First-principles data

Na5Li3HfO6 (#146) by HSE06 hybrid DFT (remark: doubtful: it includes the strain energy of another functional's geometry) → ΔE_mix vs. R-3 Li8HfO6 and R-3 Na8HfO6 6.688 meV/atom